Simulation summary

β-Be(OH)2 by r²SCAN → r.m.s. amplitude of vibration of beryllium parallel to the a axis at 298 K 0.084 Å, rms displacement of Be along the b axis at 298 K 0.084 Å, rms thermal displacement of Be atoms parallel to c at 298 K 0.085 Å, r.m.s. amplitude of vibration of oxygen parallel to the a axis at 298 K 0.087 Å, rms displacement of O along the b axis at 298 K 0.086 Å, rms thermal displacement of O atoms parallel to c at 298 K 0.095 Å
Cs5CdNi4F15 [P63/mmc] by r2SCAN+U → rms thermal displacement of Cs atoms parallel to c at 298 K 0.142 Å, rms vibrational amplitude of cesium in a direction perpendicular to c at 298 K 0.116 Å, rms thermal displacement of Cd atoms parallel to c at 298 K 0.086 Å, rms vibrational amplitude of cadmium in a direction perpendicular to c at 298 K 0.086 Å, rms thermal displacement of Ni atoms parallel to c at 298 K 0.083 Å, rms vibrational amplitude of nickel in a direction perpendicular to c at 298 K 0.096 Å
CaLa2PdO6 (calcium lanthanum palladium oxide) [P21/c] by r²SCAN → r.m.s. amplitude of vibration of calcium parallel to the a axis at 298 K 0.073 Å, rms displacement of Ca along the b axis at 298 K 0.071 Å, rms thermal displacement of Ca atoms parallel to c at 298 K 0.075 Å, r.m.s. amplitude of vibration of lanthanum parallel to the a axis at 298 K 0.079 Å, rms displacement of La along the b axis at 298 K 0.074 Å, rms thermal displacement of La atoms parallel to c at 298 K 0.079 Å
monoclinic HfO2 [P21/c] by r²SCAN → r.m.s. amplitude of vibration of hafnium parallel to the a axis at 298 K 0.052 Å, rms displacement of Hf along the b axis at 298 K 0.050 Å, rms thermal displacement of Hf atoms parallel to c at 298 K 0.052 Å, r.m.s. amplitude of vibration of oxygen parallel to the a axis at 298 K 0.068 Å, rms displacement of O along the b axis at 298 K 0.071 Å, rms thermal displacement of O atoms parallel to c at 298 K 0.071 Å
SrMn2F6 (strontium manganese fluoride) [P-31m] by r2SCAN+U → rms thermal displacement of Sr atoms parallel to c at 298 K 0.090 Å, rms vibrational amplitude of strontium in a direction perpendicular to c at 298 K 0.110 Å, rms thermal displacement of Mn atoms parallel to c at 298 K 0.124 Å, rms vibrational amplitude of manganese in a direction perpendicular to c at 298 K 0.096 Å, rms thermal displacement of F atoms parallel to c at 298 K 0.148 Å, rms vibrational amplitude of fluorine in a direction perpendicular to c at 298 K 0.133 Å
RbLuBeF6 (rubidium lutetium beryllium fluoride) [P21/m] by r²SCAN → r.m.s. amplitude of vibration of rubidium parallel to the a axis at 298 K 0.119 Å, rms displacement of Rb along the b axis at 298 K 0.112 Å, rms thermal displacement of Rb atoms parallel to c at 298 K 0.117 Å, r.m.s. amplitude of vibration of lutetium parallel to the a axis at 298 K 0.078 Å, rms displacement of Lu along the b axis at 298 K 0.067 Å, rms thermal displacement of Lu atoms parallel to c at 298 K 0.075 Å
Na2CeCdO4 [P2/m] by r²SCAN → r.m.s. amplitude of vibration of sodium parallel to the a axis at 298 K 0.118 Å, rms displacement of Na along the b axis at 298 K 0.129 Å, rms thermal displacement of Na atoms parallel to c at 298 K 0.105 Å, r.m.s. amplitude of vibration of cerium parallel to the a axis at 298 K 0.071 Å, rms displacement of Ce along the b axis at 298 K 0.061 Å, rms thermal displacement of Ce atoms parallel to c at 298 K 0.080 Å
Ca3Zr2SnN6 (calcium zirconium tin nitride) [C2/m] by r²SCAN → r.m.s. amplitude of vibration of calcium parallel to the a axis at 298 K 0.068 Å, rms displacement of Ca along the b axis at 298 K 0.067 Å, rms thermal displacement of Ca atoms parallel to c at 298 K 0.067 Å, r.m.s. amplitude of vibration of zirconium parallel to the a axis at 298 K 0.065 Å, rms displacement of Zr along the b axis at 298 K 0.065 Å, rms thermal displacement of Zr atoms parallel to c at 298 K 0.062 Å
Mg(HSeO3)2·4H2O [C2/c] by r2SCAN+rVV10 → r.m.s. amplitude of vibration of selenium parallel to the a axis at 298 K 0.125 Å, rms displacement of Se along the b axis at 298 K 0.130 Å, rms thermal displacement of Se atoms parallel to c at 298 K 0.114 Å, r.m.s. amplitude of vibration of oxygen parallel to the a axis at 298 K 0.157 Å, rms displacement of O along the b axis at 298 K 0.163 Å, rms thermal displacement of O atoms parallel to c at 298 K 0.156 Å
In4GeSb2Te [I-42m] by r2SCAN+rVV10 → rms thermal displacement of Te atoms parallel to c at 298 K 0.116 Å, rms vibrational amplitude of tellurium in a direction perpendicular to c at 298 K 0.113 Å
Y3Ag4InS8 (yttrium silver indium sulfide) [R-3m] by r2SCAN+rVV10 → rms thermal displacement of Ag atoms parallel to c at 298 K 0.182 Å, rms vibrational amplitude of silver in a direction perpendicular to c at 298 K 0.181 Å, rms thermal displacement of Y atoms parallel to c at 298 K 0.138 Å, rms vibrational amplitude of yttrium in a direction perpendicular to c at 298 K 0.098 Å, rms thermal displacement of In atoms parallel to c at 298 K 0.116 Å, rms vibrational amplitude of indium in a direction perpendicular to c at 298 K 0.107 Å
Sr(OH)Cl [P63mc] by r²SCAN → rms thermal displacement of Sr atoms parallel to c at 298 K 0.132 Å, rms vibrational amplitude of strontium in a direction perpendicular to c at 298 K 0.101 Å, rms thermal displacement of O atoms parallel to c at 298 K 0.120 Å, rms vibrational amplitude of oxygen in a direction perpendicular to c at 298 K 0.116 Å, rms thermal displacement of H atoms parallel to c at 298 K 0.135 Å, rms vibrational amplitude of hydrogen in a direction perpendicular to c at 298 K 0.217 Å
Eu5Ru2O12 (europium ruthenium oxide) [C2/m] by r²SCAN → r.m.s. amplitude of vibration of europium parallel to the a axis at 298 K 0.064 Å, rms displacement of Eu along the b axis at 298 K 0.069 Å, rms thermal displacement of Eu atoms parallel to c at 298 K 0.066 Å, r.m.s. amplitude of vibration of ruthenium parallel to the a axis at 298 K 0.057 Å, rms displacement of Ru along the b axis at 298 K 0.060 Å, rms thermal displacement of Ru atoms parallel to c at 298 K 0.063 Å
MgTiNi2Bi2 [I-42d] by r²SCAN → rms thermal displacement of Mg atoms parallel to c at 298 K 0.092 Å, rms vibrational amplitude of magnesium in a direction perpendicular to c at 298 K 0.095 Å, rms thermal displacement of Ti atoms parallel to c at 298 K 0.077 Å, rms vibrational amplitude of titanium in a direction perpendicular to c at 298 K 0.075 Å, rms thermal displacement of Ni atoms parallel to c at 298 K 0.079 Å, rms vibrational amplitude of nickel in a direction perpendicular to c at 298 K 0.078 Å
HgZnTe2 [Pmn21] by r2SCAN+rVV10 → r.m.s. amplitude of vibration of tellurium parallel to the a axis at 298 K 0.143 Å, rms displacement of Te along the b axis at 298 K 0.144 Å, rms thermal displacement of Te atoms parallel to c at 298 K 0.142 Å
RbO2H2F [P-421m] by r²SCAN → rms thermal displacement of F atoms parallel to c at 298 K 0.169 Å, rms vibrational amplitude of fluorine in a direction perpendicular to c at 298 K 0.185 Å
Ba6Mg11F34 [P-1] by r²SCAN → r.m.s. amplitude of vibration of barium parallel to the a axis at 298 K 0.097 Å, rms displacement of Ba along the b axis at 298 K 0.089 Å, rms thermal displacement of Ba atoms parallel to c at 298 K 0.093 Å, r.m.s. amplitude of vibration of magnesium parallel to the a axis at 298 K 0.082 Å, rms displacement of Mg along the b axis at 298 K 0.081 Å, rms thermal displacement of Mg atoms parallel to c at 298 K 0.082 Å
Cs2Al2Sb2O7 [P-3m1] by r²SCAN → rms thermal displacement of O atoms parallel to c at 298 K 0.139 Å, rms vibrational amplitude of oxygen in a direction perpendicular to c at 298 K 0.112 Å
Ca2HfWO6 [P21/c] by r2SCAN+U → r.m.s. amplitude of vibration of tungsten parallel to the a axis at 298 K 0.053 Å, rms displacement of W along the b axis at 298 K 0.050 Å, rms thermal displacement of W atoms parallel to c at 298 K 0.053 Å, r.m.s. amplitude of vibration of oxygen parallel to the a axis at 298 K 0.082 Å, rms displacement of O along the b axis at 298 K 0.081 Å, rms thermal displacement of O atoms parallel to c at 298 K 0.084 Å
ZrVSi [P4/nmm] by r²SCAN → rms thermal displacement of Zr atoms parallel to c at 298 K 0.058 Å, rms vibrational amplitude of zirconium in a direction perpendicular to c at 298 K 0.060 Å, rms thermal displacement of V atoms parallel to c at 298 K 0.055 Å, rms vibrational amplitude of vanadium in a direction perpendicular to c at 298 K 0.069 Å, rms thermal displacement of Si atoms parallel to c at 298 K 0.066 Å, rms vibrational amplitude of silicon in a direction perpendicular to c at 298 K 0.066 Å
SrMnSeO6 [P312] by r2SCAN+U → rms thermal displacement of Sr atoms parallel to c at 298 K 0.070 Å, rms vibrational amplitude of strontium in a direction perpendicular to c at 298 K 0.088 Å, rms thermal displacement of Mn atoms parallel to c at 298 K 0.075 Å, rms vibrational amplitude of manganese in a direction perpendicular to c at 298 K 0.057 Å, rms thermal displacement of Se atoms parallel to c at 298 K 0.070 Å, rms vibrational amplitude of selenium in a direction perpendicular to c at 298 K 0.056 Å
LuNiAl2 intermetallic [Cmcm] by r²SCAN → r.m.s. amplitude of vibration of lutetium parallel to the a axis at 298 K 0.079 Å, rms displacement of Lu along the b axis at 298 K 0.070 Å, rms thermal displacement of Lu atoms parallel to c at 298 K 0.076 Å, r.m.s. amplitude of vibration of nickel parallel to the a axis at 298 K 0.067 Å, rms displacement of Ni along the b axis at 298 K 0.076 Å, rms thermal displacement of Ni atoms parallel to c at 298 K 0.072 Å
BaSrCu2O4 (barium strontium copper oxide) [Amm2] by r²SCAN → r.m.s. amplitude of vibration of copper parallel to the a axis at 298 K 0.070 Å, rms displacement of Cu along the b axis at 298 K 0.102 Å, rms thermal displacement of Cu atoms parallel to c at 298 K 0.070 Å, r.m.s. amplitude of vibration of oxygen parallel to the a axis at 298 K 0.088 Å, rms displacement of O along the b axis at 298 K 0.127 Å, rms thermal displacement of O atoms parallel to c at 298 K 0.079 Å
Ga2V2O7 (gallium vanadium oxide) [C2/c] by r2SCAN+U → r.m.s. amplitude of vibration of oxygen parallel to the a axis at 298 K 0.099 Å, rms displacement of O along the b axis at 298 K 0.101 Å, rms thermal displacement of O atoms parallel to c at 298 K 0.111 Å
Sn2P2Se6 [P21/c] by r2SCAN+rVV10 → r.m.s. amplitude of vibration of tin parallel to the a axis at 298 K 0.146 Å, rms displacement of Sn along the b axis at 298 K 0.171 Å, rms thermal displacement of Sn atoms parallel to c at 298 K 0.177 Å, r.m.s. amplitude of vibration of phosphorus parallel to the a axis at 298 K 0.102 Å, rms displacement of P along the b axis at 298 K 0.107 Å, rms thermal displacement of P atoms parallel to c at 298 K 0.109 Å
Sr2CaO3 (strontium calcium oxide) [P-3m1] by r²SCAN → rms thermal displacement of Sr atoms parallel to c at 298 K 0.075 Å, rms vibrational amplitude of strontium in a direction perpendicular to c at 298 K 0.073 Å, rms thermal displacement of Ca atoms parallel to c at 298 K 0.074 Å, rms vibrational amplitude of calcium in a direction perpendicular to c at 298 K 0.081 Å, rms thermal displacement of O atoms parallel to c at 298 K 0.084 Å, rms vibrational amplitude of oxygen in a direction perpendicular to c at 298 K 0.084 Å
CaScGaS4 (calcium scandium gallium sulfide) [Imma] by r²SCAN → r.m.s. amplitude of vibration of gallium parallel to the a axis at 298 K 0.091 Å, rms displacement of Ga along the b axis at 298 K 0.082 Å, rms thermal displacement of Ga atoms parallel to c at 298 K 0.085 Å, r.m.s. amplitude of vibration of sulfur parallel to the a axis at 298 K 0.095 Å, rms displacement of S along the b axis at 298 K 0.088 Å, rms thermal displacement of S atoms parallel to c at 298 K 0.090 Å
NiTa2Te2O10 [P-1] by r2SCAN+U → r.m.s. amplitude of vibration of tellurium parallel to the a axis at 298 K 0.071 Å, rms displacement of Te along the b axis at 298 K 0.076 Å, rms thermal displacement of Te atoms parallel to c at 298 K 0.071 Å, r.m.s. amplitude of vibration of oxygen parallel to the a axis at 298 K 0.087 Å, rms displacement of O along the b axis at 298 K 0.086 Å, rms thermal displacement of O atoms parallel to c at 298 K 0.086 Å
Y4Zr3O12 (yttrium zirconium oxide) [P-1] by r²SCAN → r.m.s. amplitude of vibration of oxygen parallel to the a axis at 298 K 0.074 Å, rms displacement of O along the b axis at 298 K 0.075 Å, rms thermal displacement of O atoms parallel to c at 298 K 0.082 Å
K2Fe(SO4)2·2H2O [P-1] by r2SCAN+U → r.m.s. amplitude of vibration of potassium parallel to the a axis at 298 K 0.157 Å, rms displacement of K along the b axis at 298 K 0.128 Å, rms thermal displacement of K atoms parallel to c at 298 K 0.152 Å, r.m.s. amplitude of vibration of iron parallel to the a axis at 298 K 0.097 Å, rms displacement of Fe along the b axis at 298 K 0.109 Å, rms thermal displacement of Fe atoms parallel to c at 298 K 0.108 Å
La3CoAlS7 (lanthanum cobalt aluminum sulfide) [P63] by r²SCAN → rms thermal displacement of S atoms parallel to c at 298 K 0.098 Å, rms vibrational amplitude of sulfur in a direction perpendicular to c at 298 K 0.096 Å
BaIn(BO3)F2 [P63/m] by r²SCAN → rms thermal displacement of Ba atoms parallel to c at 298 K 0.098 Å, rms vibrational amplitude of barium in a direction perpendicular to c at 298 K 0.106 Å, rms thermal displacement of In atoms parallel to c at 298 K 0.086 Å, rms vibrational amplitude of indium in a direction perpendicular to c at 298 K 0.093 Å, rms thermal displacement of B atoms parallel to c at 298 K 0.107 Å, rms vibrational amplitude of boron in a direction perpendicular to c at 298 K 0.081 Å